First-principles data

Calculations on ordered Ge<sub>1.25</sub>Si<sub>1.75</sub>C (space group Pm) (under 10 GPa) with r²SCAN yield an a-axis lattice constant of 6.952 Å, a b lattice parameter of 3.406 Å, a lattice constant c of 10.36 Å, a mass density of 4.363 g/cm3, a mean NN distance of 2.032 Å and a minimum first-shell distance around Si of 1.865 Å.
With r²SCAN, we obtain for BeSnGe<sub>2</sub>P<sub>4</sub> (space group I-4) a density of states N(E) averaged over approximately E<sub>F</sub> ± 0.2 eV of 0.466 states/eV per atom.
Calculations on CoNi7Si2Ge2 (space group Pm) (-2% biaxial strain in the (010) plane) with GGA-PBEsol yield a density of states N(E) averaged over approximately E<sub>F</sub> ± 0.4 eV of 0.487 states/eV per atom, a strain energy E<sub>s</sub> of 8.084 meV atom⁻¹ and an average in-plane normal stress (+ tensile, − compressive) of -6.190 GPa.
Calculations on Ba<sub>2</sub>GeTe<sub>3</sub> (space group P-3m1) with DFT-LDA yield a calculated E<sub>g</sub> of 1.15 eV.
With r²SCAN, we obtain for MnSb4 (space group Fmmm) a volume per atom of 27.4 Å³/atom.
Calculations on V4WC4N (space group R-3m) with r²SCAN yield a mass density of 8.133 g/cm3, a mean NN distance of 2.079 Å, an a-axis lattice constant of 2.957 Å, a lattice constant c of 36.38 Å and an average of the 6 shortest interatomic distances from the V site of 2.081 Å.
With MACE-MPA-0 (machine-learned potential), we obtain for CaNi4Ga3 (space group R-3m) a volume per atom of 15.3 Å³/atom.
With r²SCAN, we obtain for Cs2K2ZnBi2 (space group R-3m) an elastic constant C<sub>33</sub> of 29.38 GPa, an elastic constant C<sub>44</sub> of 3.69 GPa, a Hill-averaged Poisson ratio of 0.275, a v<sub>L</sub> (polycrystal) of 2.159 km s⁻¹, a transverse elastic wave velocity in the polycrystal of 1.202 km s⁻¹ and an elastic Debye temperature θ<sub>D</sub> of 108.7 K.
Calculations on Yb4Sb2O (space group I4/mmm) (on the lattice of Yb4As2O) with HSE yield a mean NN distance of 2.515 Å and an average of the 9 shortest interatomic distances from the Sb site of 3.125 Å.
With GGA-PBEsol, we obtain for Mg3Al2O6 (space group R3m) a m<sub>e</sub>* of 0.34 m₀.
Calculations on Ag<sub>2</sub>CuIn<sub>9</sub> (space group C2/m) with GGA-PBEsol (remark: without LO-TO splitting) yield an ω<sub>max</sub>(Γ) of 174 cm^-1.
With BEEF-vdW, we obtain for Sr<sub>2</sub>CaLaNi<sub>8</sub> (space group R3m) (under 4 GPa) a density of states N(E) averaged over approximately E<sub>F</sub> ± 0.4 eV of 0.712 states/eV per atom.
With PET-MAD-S 1.6 (machine-learned potential), we obtain for HfWTi3C5 (space group R3m) a volume per atom of 10.7 Å³/atom.
With HSE, we obtain for CuAuInAlTe<sub>4</sub> (space group I-4) (under biaxial strain of +1.6% in the (110) plane, other dimensions fixed) a calculated direct band gap of 0.648 eV, a strain energy E<sub>s</sub> of 5.478 meV atom⁻¹ and an average in-plane normal stress (+ tensile, − compressive) of 1.750 GPa.
With r²SCAN, we obtain for Pt<sub>3</sub>Mn<sub>4</sub> (space group R3) (under 10 GPa) (remark: not the ground state) a magnetization M of 2.33 Bohr magnetons per atom.
With r²SCAN, we obtain for a 2D form of AmOI (remark: doubtful; without LO-TO splitting) an ω<sub>max</sub>(Γ) of 431 cm^-1.
With r2SCAN+D3(BJ), we obtain for AlInSe3 (space group R3m) a m<sub>e</sub>* of 0.15 m₀.
With TASK, we obtain for Ba<sub>3</sub>Tl<sub>2</sub>O<sub>6</sub> (space group I4/mmm) (fixed Ba<sub>3</sub>In<sub>2</sub>O<sub>6</sub> cell) a density of states N(E) averaged over approximately E<sub>F</sub> ± 0.4 eV of 0.045 states/eV per atom.
With GGA-PBEsol, we obtain for TiRu<sub>6</sub>Si<sub>5</sub> (space group Cmmm) a density of states N(E) averaged over approximately E<sub>F</sub> ± 0.4 eV of 0.201 states/eV per atom, a G<sub>Hill</sub> of 116.7 GPa, a VRH-averaged elastic modulus E of 306.2 GPa, a Hill-averaged Poisson ratio of 0.312, a v<sub>L</sub> (polycrystal) of 6.989 km s⁻¹ and a transverse elastic wave velocity in the polycrystal of 3.651 km s⁻¹.
Calculations on Nb<sub>2</sub>VN<sub>3</sub> (space group Cm) (-1.2% uniaxial strain parallel to [100]) with optB86b-vdW yield a density of states N(E) averaged over approximately E<sub>F</sub> ± 0.4 eV of 0.302 states/eV per atom.
Calculations on Pb<sub>4</sub>GeS<sub>2</sub>Se<sub>3</sub> (space group R-3m) (under biaxial strain of -1% in the (11-20) plane) with r²SCAN yield a volume per atom of 26.5 Å³/atom.
With r²SCAN, we obtain for Ca<sub>2</sub>Hf<sub>2</sub>Ni<sub>11</sub>Pd (space group I4/mmm) a volume per atom of 13.5 Å³/atom.
With PBEsol+U, we obtain for MgZnV<sub>2</sub>O<sub>6</sub> (space group Amm2) (up-up-down magnetic order) a highest spin magnetic moment among all atomic sites of 0.742 Bohr magnetons and an energy relative to the ferromagnetically initialized solution of 0.133 meV per V atom.
With HSEsol, we obtain for TiSOCl<sub>6</sub> (space group P-1) (under biaxial strain of -1% in the (001) plane) a calculated direct band gap of 3.660 eV.